{"compound": "antifluorite potassium polonide", "system": "neutral V_K, 24-site supercell", "method": "r2SCAN meta-GGA", "mean outward shift of the defect site's first shell of neighbours [Å]": 0.104, "largest shift of a host atom [Å]": 0.122}